Compound  Symmetry  Case  Method  Remark  Result
HfO₂(1̄11) (monoclinic, fluorinated, F coverage 18.3 nm⁻²)  -  F atom (bonded to W; F-W 1.83 Å; one of 4 alike) of intact adsorbed WF6, at a coverage of 0.76/nm²  HSE06 ΔSCF on r2SCAN+rVV10 geometries  not checked against measurements; the surface is metastable, as it has a lower form; a bond of the surface opens  core-level F 1s binding-energy shift (relative to F bonded to W in gaseous WF6) -0.10 eV
tetragonal SrTiO₃  I4/mcm  F_O–V_Ti complex, charge -3, on the O site with 2 Ti at 1.96 Å and 4 Sr at 2.67 to 2.85 Å, atom: F with 1 Ti at 2.03 Å and 4 Sr at 2.54 to 2.79 Å, part of the defect  PBEsol ΔSCF on r2SCAN geometries  such values missed their lab check, which had only other elements  core-level F 1s binding-energy shift (relative to F on O's site at charge +1) -0.80 eV
TiN(111) with a mixed O/OH termination (O:OH = 2:1) filling all sites of the next N layer  -  F atom (in C4HF5, which has no bond to the surface; bonded to C; F-C 1.34 Å) of reacted hexafluorobutadiene (split into C4HF5 (with H from the slab, with no bond to the surface) and HF (with H from the slab, with no bond to the surface)), at a coverage of 1.08/nm²  r2SCAN ΔSCF on r2SCAN+rVV10 geometries  not checked against measurements; an idealized termination; other products may be lower; a charge-transfer final state, so the main line may lie higher  core-level F 1s binding-energy shift (relative to F bonded to C in gaseous C4F6, F-C 1.35 Å, after adding the adsorbate-free surface's work function) -2.88 eV; final-state (screening) part of the F 1s shift (relative to F bonded to C in gaseous C4F6, F-C 1.35 Å, after adding the adsorbate-free surface's work function) -0.80 eV
clean MgO(100) slab  -  F atom (in C4F5; bonded to C, and to Mg of the surface; one of 2 alike) of reacted hexafluorobutadiene (split into C4F5 (on Mg and O) and F (on Mg)), at a coverage of 0.71/nm²  r2SCAN ΔSCF on r2SCAN+rVV10 geometries  not checked against measurements; other products may be lower  core-level F 1s binding-energy shift (relative to F bonded to C in gaseous C4F6, F-C 1.35 Å) -2.28 eV; initial-state part of the F 1s shift (relative to F bonded to C in gaseous C4F6, F-C 1.35 Å) -0.99 eV; final-state (screening) part of the F 1s shift (relative to F bonded to C in gaseous C4F6, F-C 1.35 Å) -1.29 eV
zircon-type HfSiO₄  -  F_O–La_Hf complex, charge 0, atom: F with 1 Si at 1.65 Å, 1 La at 2.40 Å and 1 Hf at 2.43 Å, part of the defect  r2SCAN ΔSCF  such values missed their lab check, which had only other elements  core-level F 1s binding-energy shift (relative to F on O's site at charge +1) -0.38 eV; initial-state part of the F 1s shift (relative to F on O's site at charge +1) -0.46 eV; final-state (screening) part of the F 1s shift (relative to F on O's site at charge +1) 0.08 eV
α-cristobalite SiO₂(101) surface with 2.4 OSi(CH3)3 and 2.4 OH groups per nm²  -  F atom (bonded to Ta; accepting an H bond from O; one of 4 alike) of intact adsorbed TaF5, at a coverage of 0.61/nm²  r2SCAN ΔSCF on r2SCAN+rVV10 geometries  not checked against measurements; one of several forms of this termination  core-level F 1s binding-energy shift (relative to F bonded to Ta in gaseous TaF5, a mean over 5 such atoms) -2.46 eV; initial-state part of the F 1s shift (relative to F bonded to Ta in gaseous TaF5, a mean over 5 such atoms) -1.34 eV; final-state (screening) part of the F 1s shift (relative to F bonded to Ta in gaseous TaF5, a mean over 5 such atoms) -1.12 eV
pristine Pt(111)  -  F atom (in F5Mo; bonded to Mo; one of 5 alike) of the adsorbed product of the step MoF6 → MoF5* + F*, at a coverage of 0.94/nm²  RPBE ΔSCF on r2SCAN+rVV10 geometries  not checked against measurements; the program warned about the relaxation's electronic state; the product may have lower forms; a charge-transfer final state, so the main line may lie higher  core-level F 1s binding-energy shift (relative to F bonded to Mo in gaseous MoF6, after adding the adsorbate-free surface's work function) -4.11 eV
chlorinated rutile TiO2(110), with 2.6 terminal Cl and 2.6 bridging Cl per nm²  -  F atom (bonded to 2 Ti of the surface) of reacted F2 (split into 2 × F (on Ti)), at a coverage of 0.87/nm²  HSE06 ΔSCF on r2SCAN+rVV10 geometries  not checked against measurements; other products may be lower  core-level F 1s binding-energy shift (relative to F bonded to F in gaseous F2) -5.55 eV
β-Si₃N₄ (0001) surface without adsorbates  -  F atom (bonded to C; one of 6 alike) of intact adsorbed hexafluoroacetylacetone (enol), at a coverage of 0.67/nm²  HSE06 ΔSCF on r2SCAN+rVV10 geometries  not checked against measurements; the surface is metastable, as it has a lower form; at best metastable, as a reacted form is lower  core-level F 1s binding-energy shift (relative to F bonded to C in gaseous Hhfac, a mean over 6 such atoms) -1.03 eV
hydroxylated (111)-oriented slab of bixbyite In₂O₃ with 3.4 bridged OH groups per nm²  -  F atom (in F5Mo; bonded to Mo; accepting an H bond from O; one of 4 alike) of reacted MoF6 (split into F5MoO (with O from the slab, on In) and F (on In)), at a coverage of 0.56/nm²  r2SCAN ΔSCF on r2SCAN+rVV10 geometries  not checked against measurements; other products may be lower; less sure, as electrons probably drifted into a level that the hole pulls down  core-level F 1s binding-energy shift (relative to F bonded to Mo in gaseous MoF6) -3.34 eV; final-state (screening) part of the F 1s shift (relative to F bonded to Mo in gaseous MoF6) -1.34 eV
bare α-Al2O3(0001)  -  F atom (bonded to C; one of 4 alike) of intact adsorbed hexafluoroacetylacetone (enol), coverage 0.73 per nm²  HSE06 ΔSCF on r2SCAN+rVV10 geometries  not checked against measurements; at best metastable, as a reacted form is lower; a bond of the surface opens  core-level F 1s binding-energy shift (relative to F bonded to C in gaseous Hhfac, a weighted mean over 5 such atoms) -0.36 eV
bare a-InGaZnO₄ surface  -  F atom (bonded to C; F-C 1.34 Å; one of 3 alike) of intact adsorbed hexafluoroacetylacetone (enol), at a coverage of 0.86/nm²  PBEsol ΔSCF on r2SCAN+rVV10 geometries  not checked against measurements; one small patch, and a learned potential made the glass; at best metastable, as a reacted form is lower; a bond of the surface opens  core-level F 1s binding-energy shift (relative to F bonded to C in gaseous Hhfac, a mean over 3 such atoms) -1.03 eV